Computed values

formula & functional & remark & log10 of the forward rate constant in s⁻¹ at 200 °C & log10 of the forward rate constant in s⁻¹ at 300 °C & log10 of the forward rate constant in s⁻¹ at 400 °C & base-10 logarithm of the per-site reverse rate constant in s⁻¹ at 300 °C and unit coverages & log₁₀ of the surface reaction probability per collision from the gas phase at 300 °C \\
\hline
dissociation of adsorbed HCHO into CH₂* and O* on Al-terminated Ni₂Al₃(101̄1) & harmonic transition-state theory on r²SCAN+rVV10//rev-vdW-DF2 & the same calculation in rev-vdW-DF2 missed its lab check on barriers & 4.6 & 6.2 & 7.3 & -10.2 & 0.0 \\